Calculated properties

Formula & Space group & System & Functional & Remark & ¹⁹⁷Au isotropic hyperfine coupling constant [MHz] & ¹⁹⁷Au hyperfine anisotropy parameter (A$_{∥}$ − a$_{iso}$)/2 [MHz] \\
\hline
argutite (GeO$_{2}$) & - & Au incorporated on the Ge sublattice, charge -1, spin 1, about D2h symmetry, nucleus: Au with 6 O at 2.07 to 2.08 Å, part of the defect and with the most spin & HSE06 hybrid DFT & transition-metal guests' couplings missed their lab check; the orbital term is left out, and may be large & -142 & -2.34 \\
diamond cubic Si & Fd-3m & Au on Si's site next to interstitial Na, charge +1, spin 1/2, about Cs symmetry, nucleus: Au with 4 Si at 2.42 to 2.49 Å and 1 Na at 2.68 Å, part of the defect, 2.42 Å from the atom with the most spin & r2SCAN on HSE06 geometries & transition-metal guests' couplings missed their lab check; the ground state is unsure & -38.7 & 16.0 \\